Bi2SrO4 (I4_1) was studied in DFT-r2SCAN, where its e⁻ polaron eff. mass equals 2.0 m_e. Within DFT-r2SCAN, Rh2MgSe4 (Fd-3m) is found to have an e⁻ polaron eff. mass of 0.36 m_e and a polaron effective mass mp* (holes) of 1.6 m_e. Within DFT-r2SCAN, monoclinic Ti3Bi4O12 is found to have an e⁻ polaron eff. mass of 4.8 m_e. Y3PO3 (C2/m) was studied in DFT-r2SCAN, where its e⁻ polaron eff. mass equals 3.0 m_e. Within DFT-r2SCAN, Ag2SO3 (P2_1/c) is found to have an e⁻ polaron eff. mass of 6.4 m_e. Within DFT-r2SCAN, TiAlYO5 (Pbam) is found to have an e⁻ polaron eff. mass of 4.3 m_e. Within DFT-r2SCAN, ErPS (Pnma) is found to have an e⁻ polaron eff. mass of 0.31 m_e. Within DFT-r2SCAN, orthorhombic inverse perovskite Ca3GeO (Pnma) is found to have an e⁻ polaron eff. mass of 0.16 m_e and a polaron effective mass mp* (holes) of 0.17 m_e. TeSe4 (Cc) was studied in r2SCAN+rVV10 and r2SCAN, where its e⁻ polaron eff. mass equals 1.7 m_e. Within DFT-r2SCAN, BaLa2Sc2O7 (P42/mnm) is found to have an e⁻ polaron eff. mass of 1.9 m_e. Within DFT-r2SCAN, Zr3O3N2 (Cm) is found to have an e⁻ polaron eff. mass of 2.3 m_e and a polaron effective mass mp* (holes) of 3.2 m_e. Within DFT-r2SCAN, Ca8N4Se (F-43m) is found to have an e⁻ polaron eff. mass of 1.9 m_e and a polaron effective mass mp* (holes) of 5.1 m_e. Within DFT-r2SCAN, LaMgON (Pca21) is found to have an e⁻ polaron eff. mass of 2.3 m_e and a polaron effective mass mp* (holes) of 2.1 m_e. VBi2AgO6 (R3) was studied in DFT-r2SCAN, where its e⁻ polaron eff. mass equals 3.5 m_e and its polaron effective mass mp* (holes) equals 3.7 m_e. phoenicochroite (CrPb2O5) was studied in DFT-r2SCAN, where its e⁻ polaron eff. mass equals 6.3 m_e. Within r2SCAN+rVV10 and r2SCAN, Bi2BaO4 (R-3m) is found to have an e⁻ polaron eff. mass of 4.6 m_e. Within r2SCAN+rVV10 and r2SCAN, C4H7LiO2 (P2_1/c) is found to have an e⁻ polaron eff. mass of 10 m_e. Within DFT-r2SCAN, ordered K0.75Na0.25Si (P2_1/c) is found to have an e⁻ polaron eff. mass of 1.1 m_e. W2Ti3O12 (Pbcn) was studied in DFT-r2SCAN, where its e⁻ polaron eff. mass equals 2.5 m_e. carlfriesite (CaTe3O8) was studied in DFT-r2SCAN, where its e⁻ polaron eff. mass equals 0.79 m_e. Within r2SCAN+rVV10 and r2SCAN, Na2PtO6H6 (P-3) is found to have an e⁻ polaron eff. mass of 3.6 m_e and a polaron effective mass mp* (holes) of 14 m_e. Within r2SCAN+rVV10 and r2SCAN, Sr3GeO (Pnma) is found to have an e⁻ polaron eff. mass of 0.22 m_e and a polaron effective mass mp* (holes) of 0.27 m_e. Within DFT-r2SCAN, Ga2MgTeO6 (C2/c) is found to have an e⁻ polaron eff. mass of 2.1 m_e, a hole Fröhlich coupling constant of 5.02 and a binding energy E_pol of a hole polaron of 368 meV. PbC4NH5S2 (P-1) was studied in DFT-r2SCAN, where its e⁻ polaron eff. mass equals 3.9 m_e. Within DFT-r2SCAN, MoMgCa2O6 (P2_1/c) is found to have an e⁻ polaron eff. mass of 4.0 m_e. Within DFT-r2SCAN, YB3O6 (Ibam) is found to have an e⁻ polaron eff. mass of 2.3 m_e. Within r2SCAN+rVV10 and r2SCAN, GeAs2 (Pbam) is found to have an e⁻ polaron eff. mass of 0.18 m_e. SnHfSi2O7 (C2) was studied in DFT-r2SCAN, where its e⁻ polaron eff. mass equals 4.3 m_e. AlAgLa2S5 (Cmc2_1) was studied in DFT-r2SCAN, where its e⁻ polaron eff. mass equals 1.8 m_e. MoSr3O6 (R-3) was studied in DFT-r2SCAN, where its e⁻ polaron eff. mass equals 5.1 m_e. ordered Mg0.2Zn0.8O (P3m1) was studied in DFT-r2SCAN, where its e⁻ polaron eff. mass equals 0.36 m_e. Within DFT-r2SCAN, Pd2KO3 (R-3m) is found to have an e⁻ polaron eff. mass of 7.2 m_e and a polaron effective mass mp* (holes) of 4.3 m_e.